Calculated properties

compound	symmetry	method	real part of the relative permittivity at 633 nm	imaginary part of the dielectric function at 633 nm
BaCu₂Sn	P6₃/mmc, #194	r2SCAN	-2.6	12
Ca₃IrN₃	P6₃/m, #176	r2SCAN	4.8	3.3
Cu₃Zn₅	Cmmm, #65	r2SCAN	-1.3	6.1
AcLa₃Ru	C2/m, #12	r2SCAN	-4.2	21
Ni₂PdPtV	P2₁/m, #11	r2SCAN	-10	42
ScZnAl	P63/mmc	r2SCAN	-0.94	13
EuTl₃	Pm3̄m, #221	r2SCAN	-20	12
Ti2V2C3	C2/m	r2SCAN	1.1	17